First-principles data

* tetragonal Co1 Ga4 (I4/mmm): DFT (r2SCAN) theoretical density 6.73 g/cm³, ΔE vs. competing phases 134 meV/atom, atomization energy per atom 3.23 eV atom⁻¹, N(EF) 0.59 per eV per atom
* orthorhombic Ni1 Pd2 Th3 (Cmcm): DFT (r2SCAN) theoretical density 11.34 g/cm³, ΔE vs. competing phases 14 meV/atom, atomization energy per atom 5.74 eV atom⁻¹, N(EF) 0.80 per eV per atom
* cubic K₃ScF₆ (Fm3̄m): r²SCAN+rVV10 theoretical density 2.61 g/cm³, ΔE vs. competing phases 53 meV/atom, atomization energy per atom 4.78 eV atom⁻¹
* monoclinic Cl3 Mo1 Tl1 (P2₁/m): r²SCAN+U+rVV10 largest site-resolved magnetic moment 2.71 μ_B, μ0M 0.00 T, energy of the lowest non-ferromagnetic order relative to the ferromagnetic state -199 meV per magnetic atom
* Tb2Pd7Au7 (P-42m): DFT (r2SCAN) volume per atom 17.2 Å³/atom
* rhombohedral Mn3 O6 Ti1 (R3): r²SCAN+U volume per atom 10.6 Å³/atom
* monoclinic Ba1 Co1 S2 (P2₁/m): r²SCAN+rVV10 theoretical smallest direct gap 0.47 eV
* tetragonal Cs1 Li2 S4 Ta1 (I4̄2m): r²SCAN+rVV10 theoretical smallest direct gap 2.84 eV
* BaRu2Ge2 (Fddd): DFT (r2SCAN) theoretical energy band gap 0.00 eV
* hexagonal Cs1 Fe1 Ge1 O4 (P6₃): r²SCAN+U+rVV10 largest site-resolved magnetic moment 3.79 μ_B, μ0M 0.00 T, energy of the lowest non-ferromagnetic order relative to the ferromagnetic state -14 meV per magnetic atom
* alpha-BaAlF₅: hybrid DFT (HSE06) theoretical energy band gap 9.78 eV
* m-ZrO₂: DFT (PBE) modulus of rigidity (G) 85 GPa, E 223 GPa [experiment: shear modulus 97 GPa (baddeleyite), Young's modulus 240 GPa (monoclinic, ceramic)]
* tetragonal Be1 Ge2 Ni2 Y2 (I4/mmm): r²SCAN+rVV10 theoretical density 6.38 g/cm³, ΔE vs. competing phases 305 meV/atom, atomization energy per atom 4.84 eV atom⁻¹, N(EF) 0.36 per eV per atom
* rhombohedral Co1 Ni1 O2 (R3̄m), transition: Curie: r²SCAN linear response Weiss constant θ from linear-response Jij -230 K, spin-wave bandwidth (linear response) 148 meV, Dsw (linear response) 1551 meV Å²
* rhombohedral Ag1 Fe1 H6 Na3 (R3̄m): DFT (r2SCAN) theoretical density 2.92 g/cm³, ΔE vs. competing phases 84 meV/atom, atomization energy per atom 2.37 eV atom⁻¹
* KLiS (P4/nmm): HSEsol volume per atom 20.9 Å³/atom
* orthorhombic F3 Fe1 Na1 (Cmcm): DFT (PBE) magnetization M 0.00 Bohr magnetons per atom
* orthorhombic Li1 Mg1 O4 V1 (Cmcm): r²SCAN+rVV10 theoretical density 3.27 g/cm³, ΔE vs. competing phases -5 meV/atom, atomization energy per atom 5.59 eV atom⁻¹
* Ba2MnTeO6 (Fm-3m): DFT (PBE) magnetization M 0.00 Bohr magnetons per atom
* orthorhombic Ag1 Ba1 Cu1 Te2 (Pnma): hybrid DFT (HSE06) theoretical energy band gap 1.46 eV
* tetragonal Ta3 Tc1 Ti1 (I4mm): r²SCAN+rVV10 theoretical density 13.63 g/cm³, ΔE vs. competing phases 76 meV/atom, atomization energy per atom 7.51 eV atom⁻¹, N(EF) 1.16 per eV per atom
* trigonal Cl8 Mg5 Nb2 Se4 (P3̄m1): r²SCAN+rVV10 theoretical density 3.72 g/cm³, ΔE vs. competing phases 57 meV/atom, atomization energy per atom 4.09 eV atom⁻¹
* Sr2B2O5 (P21): DFT (PBE) magnetization M 0.00 Bohr magnetons per atom
* rhombohedral In2 S1 Te1 (R3m): hybrid DFT (HSE06) theoretical smallest direct gap 0.94 eV